Simulation summary

We ran DFT-r2SCAN on A15 Nb3Pb in Pm-3n, cubic and found that its DOS near EF (about ±0.4 eV) is 1.102 states/eV per atom.

When a neutral N vacancy (site 1 of 3) in In3Al2N5 in R-3m (70-atom cell, from the pure elements) is calculated with DFT (LDA) (remark: doubtful: it includes the strain energy of another functional's geometry), the energy of formation is 2.7 eV.

When Si substituting for Al in Ti5Al2C3 in R-3m (1 in 8) is calculated with DFT-HSE06, the DOS near EF (about ±0.4 eV) is 0.243 states/eV per atom.

When a sheet of YGaI in P-3m1 (2 layers) is calculated with HSE06+D3(BJ), the calculated bandgap is 0.0 eV.

When Pd5Cd in C2/m is calculated with AM05, the DOS near EF (about ±0.4 eV) is 1.242 states/eV per atom.

When the (010) surface plane of ordered Ga0.2Al0.8As0.4Sb0.6 in Cm, monoclinic (t_film = 8.4 Å) is calculated with DFT-HSE06, the calculated bandgap is 1.5 eV.

We ran DFT-HSE06 on Ag2CdSiSeTe3 in Cm and found that its calculated bandgap is 1.1 eV.

We ran DFT (LDA) on Ga replacing Hg in ordered Mg0.5Hg0.25Zn0.25Te in P-4m2, tetragonal (1-in-4 replacement) and found that its calculated largest energy gap near the Fermi level is 0.738 eV and its calculated E_gap (HOMO-LUMO) is 0.000 eV.

When N replacing O (next to 1 As and 3 H) in NaH4AsO5 in P2_1/m, monoclinic (dopant: N, 10%) is calculated with DFT-r2SCAN, the cell spin magnetic moment is 1 Bohr magnetons and the maximum site-projected spin moment is 0.586 Bohr magnetons.

When the (110) surface of Mg3PtPd in Cmcm (8.8 Å film) is calculated with rev-vdW-DF2, the calculated bandgap is 0.0 eV.

When Al substituting for Rh in NbRh3 in Pm-3m (16.7% Al) is calculated with OFR2, the DOS near EF (about ±0.4 eV) is 0.651 states/eV per atom.

We ran DFT-PBEsol on HfAuIn in Cmcm and found that its lowest zone-center optical phonon frequency (negative if imaginary) is 44.16 cm-1.

We ran DFT-PBEsol on Ni substituting for Au (site 2 of 2) in Tl2Au4S3 in Pmmn (1 in 16) and found that its calculated E_gap (HOMO-LUMO) is 0.000 eV.

When ZnCP2 in I-42d, tetragonal is calculated with DFT-HSE06, the formation enthalpy is 0.5 eV atom⁻¹.

We ran DFT-HSE06 on TiCoNiZn in I-4m2, tetragonal and found that its calculated bandgap is 0.0 eV.

When ordered In0.25Ga0.5Al0.25P in P3m1, trigonal is calculated with PET-OMat-S+D3(BJ) (machine-learned potential), the formation enthalpy is -0.4 eV atom⁻¹.

When a neutral S vacancy (next to 3 Ti) in HfTiS4 in P21/m (36-atom cell) is calculated with rVV10 (remark: doubtful: the moment doesn't fit the electron count, so bands are partly filled on this k-mesh), the cell spin magnetic moment is 1.888 Bohr magnetons and the maximum site-projected spin moment is 0.440 Bohr magnetons.

When the (0001) surface plane of Pt3Te8 in R-3, rhombohedral (t_film = 7.2 Å) is calculated with rVV10, the DOS near EF (about ±0.2 eV) is 0.436 states/eV per atom.

We ran HISS on the (110) surface of half-Heusler VRuSb in F-43m (8.4 Å film) and found that its calculated minimum direct band gap is 1.135 eV.

When ScCuOS in P4/nmm is calculated with sX-LDA, the calculated bandgap is 2.9 eV.

We ran DFT-HSE06 on a neutral O-site vacancy in lutetium phosphate in I4_1/a, tetragonal (24-atom cell, chemical potentials of the pure elements) (remark: doubtful: it includes the strain energy of another functional's geometry) and found that its energy of formation is 5.1 eV.

When V7Ge in Pm-3, cubic is calculated with r2SCAN+D3(BJ)-ATM, the DOS near EF (about ±0.4 eV) is 0.959 states/eV per atom.

When a neutral In-site vacancy in cubic Sc3In (32-atom simulation cell) is calculated with LAK, the DOS near EF (about ±0.4 eV) is 1.457 states/eV per atom.

We ran r2SCAN+rVV10 on CaSnP2O8 in C2/m, monoclinic (remark: doubtful) and found that its harmonic mean of the directional hole effective masses is 1.958 m_0.